## Mo2SeTe3, sheet, -1% uniaxial strain along a shortest lattice vector
HSE results
remark: doubtful
ionisation energy: 5.46 eV

## Mg5CdO6 (space group P2/m), on the lattice of Mg5ZnO6
GGA-PBE results
hole eff. mass (directional harmonic avg.): 1.108 m₀

## TeMoO6, isolated sheet
GGA-PBE results
work function: 8.02 eV

## ordered Si0.5Ge0.5 (space group Cm), -1.2% uniaxial deformation along [010]
GGA-PBEsol results
d_max from Ge to its first coordination shell: 2.457 angstrom
average transverse strain: 0.250 %